[DFT-r2SCAN] hexagonal GaIrFe (P-62m), (10-10) face, thickness t = 16.4 Å: calculated band gap = 0.00 eV
[DFT-r2SCAN] rhombohedral Sc2PBi (R3m), (11-20) face, thickness t = 7.4 Å: WF = 3.95 eV
[AM05] CaCuO2 (P4/mmm): electronic density of states near the Fermi level (within about 0.4 eV) = 0.210 states/eV per atom
[DFT-HSE06] tetragonal GaCuSrN (P4/nmm), (100) face, thickness t = 15.0 Å: calculated band gap = 0.00 eV
[DFT-r2SCAN] Sr8Si3GeO16 (P1) (remark: doubtful): hole effective mass (harmonic mean over directions) = 2.635 m₀
[DFT-PBEsol] MoNiB2, (001) film, about 13 Å thick (on the ordered crystal's own axes): electronic density of states near the Fermi level (within about 0.2 eV) = 0.323 states/eV per atom
[DFT (LDA)] tetragonal CaCs2Cl2I2 (I4/mmm), Te_{Cl} defect, 1 out of 10: calculated widest gap in the density of states around EF = 3.006 eV, calculated ε(lowest unoccupied) − ε(highest occupied) = 0.145 eV
[DFT-r2SCAN] tetragonal Pd5Y2Si2 (P4/mmm), Zn_{Si} defect, 1 out of 8: energy of substitution = 1.10 eV
[DFT-PBEsol] Li2UN2 (P-3m1), P substituting for N, 1 in 18: electronic density of states near the Fermi level (within about 0.4 eV) = 0.857 states/eV per atom, spin polarisation near the Fermi level = 52.55 %, net spin magnetisation per cell = 15.11 μ_B, highest spin moment of any atom = 1.284 μ_B
[PET-OMat-S (machine-learned potential)] cubic Ru7Zr4Ge6 (Im-3m), neutral V_{Ru} defect (12-fold site), 34-atom supercell, referenced to the pure elements: formation energy E_f = 1.49 eV
[DFT-HSE06] rhombohedral MnPbZn2O6 (R3): magnetization M = 0.30 μB per atom
[DFT-r2SCAN] tetragonal AuPdV (I4mm), (110) face, thickness t = 3.9 Å: electronic density of states near the Fermi level (within about 0.2 eV) = 0.817 states/eV per atom, spin polarisation near the Fermi level = 65.90 %